First-principles data

compound  symmetry  system  functional  E(ε) − E(0) [meV per atom]  mean in-plane stress (negative in compression) [GPa]
NbWMo2S8  P3m1  +2.25% biaxial strain in the (0001) plane, other dimensions held  PBE+D3(BJ)  14.23  5.770